A full inhibitor layer of CF3COOH (bound by CF3COOH + OH* → C2O2F3* + H2O) on amorphous SiO$_2$ with 4.1 OH/nm² (1.45 nm² slab cell, inhibitor loading 3.4 molecules/nm²) was studied in r2SCAN+rVV10 (remark: one patch of a glass that a learned potential made; the slab has a lower form), where its maximum pinhole diameter after loss of the most weakly bound molecule equals 4.5 Å, its fraction of surface area covered by the molecules' vdW spheres equals 0.70, its largest opening diameter equals 3.2 Å and its mean molecular height above the surface, measured to the topmost atom equals 2.2 Å.
A full inhibitor layer of butanal (bound by butanal → C4H7O* + ½ H2) on clean Ru(0001) surface (1.57 nm² slab cell, inhibitor loading 3.8 molecules/nm²) was studied in r2SCAN+rVV10, where its maximum pinhole diameter after loss of the most weakly bound molecule equals 2.8 Å, its fraction of surface area covered by the molecules' vdW spheres equals 0.96, its largest opening diameter equals 0.7 Å and its mean molecular height above the surface, measured to the topmost atom equals 4.8 Å.
Within r2SCAN+rVV10, a full inhibitor layer of butanoic acid (bound by nPrCOOH + OH* → C4H7O2* + H2O) on amorphous HfO$_2$ with 6.7 OH/nm² (1.19 nm² slab cell, inhibitor loading 5.0 molecules/nm²) (remark: one patch of a glass that a learned potential made) is found to have a maximum pinhole diameter after loss of the most weakly bound molecule of 3.1 Å, a fraction of surface area covered by the molecules' vdW spheres of 0.97, a largest opening diameter of 0.7 Å and a mean molecular height above the surface, measured to the topmost atom of 4.4 Å.
Within r2SCAN+rVV10, a full inhibitor layer of diethyl disulfide (bound by Et2S2 → 2 C2H5S*) on bare TiN(100) surface (1.78 nm² slab cell, inhibitor loading 2.8 molecules/nm²) (remark: its electronic state is in doubt) is found to have a maximum pinhole diameter after loss of the most weakly bound molecule of 2.7 Å, a fraction of surface area covered by the molecules' vdW spheres of 0.97, a largest opening diameter of 0.9 Å and a mean molecular height above the surface, measured to the topmost atom of 5.3 Å.
A full inhibitor layer of 3-hexyne (bound by hexyne → C6H9* + ½ H2) on clean Cu(111) surface (1.48 nm² slab cell, inhibitor loading 2.7 molecules/nm²) was studied in r2SCAN+rVV10, where its maximum pinhole diameter after loss of the most weakly bound molecule equals 3.4 Å, its fraction of surface area covered by the molecules' vdW spheres equals 0.88, its largest opening diameter equals 2.2 Å and its mean molecular height above the surface, measured to the topmost atom equals 4.5 Å.
Within r2SCAN+rVV10, a full inhibitor layer of trimethoxy(phenyl)silane (bound by SiPh(OMe)3 → SiC9H13O3* + ½ H2) on clean Mo(110) surface (1.54 nm² slab cell, inhibitor loading 1.3 molecules/nm²) is found to have a maximum pinhole diameter after loss of the most weakly bound molecule of 6.3 Å, a fraction of surface area covered by the molecules' vdW spheres of 0.79, a largest opening diameter of 3.1 Å and a mean molecular height above the surface, measured to the topmost atom of 6.3 Å.